Computed values

Se2TeY4 (space group R-3m, No. 166), neutral selenium vacancy, pure-element reservoirs, 28-atom supercell
functional: rev-vdW-DF2
remark: doubtful: it includes the strain energy of another functional's geometry
formation energy: 4.35 eV

ordered Mg0.75Hg0.25S (space group Cmmm, No. 65), neutral mercury vacancy, pure-element reservoirs, 32-atom supercell
functional: PET-OMat-S+D3(BJ) (machine-learned potential)
formation energy: 1.73 eV